GaAs (F-43m) with Mn replacing 3.12% of the Ga atoms (6.9×10²⁰ cm⁻³) (neutral dopant in a -43m configuration, repeated periodically, cell clamped at the dopant-free r2SCAN lattice, SO coupling ignored) was studied in r2SCAN (remark: the same calculation in HSE06 missed its lab check; the mass is rough, as the band is strongly mixed), where its hole effective mass from the plasma frequency equals 0.455 mₑ and its bare free-carrier plasmon energy equals 1.44 eV.
AlSb (F-43m) with Zn replacing 3.12% of the Al atoms (5.4×10²⁰ cm⁻³) (periodic doping, neutral charge state, lattice vectors held at pristine r2SCAN+rVV10 values, SOC off) was studied in TASK on r²SCAN geometries (remark: the same calculation in HSE06 missed its lab check), where its hole effective mass from the plasma frequency equals 0.411 mₑ and its bare free-carrier plasmon energy equals 1.34 eV.
Within r2SCAN, Tl-substituted Si₃Ge (P-4m2, 3.12% of Ge atoms replaced, dopant density 3.8×10²⁰ cm⁻³) (atomically ordered alloy, neutral dopants on a regular lattice, r2SCAN cell of the dopant-free crystal, SOC off) (remark: the same calculation in HSE06 missed its lab check; the mass is rough, as the band is strongly mixed) is found to have a hole effective mass from the plasma frequency of 0.354 mₑ and a bare free-carrier plasmon energy of 1.21 eV.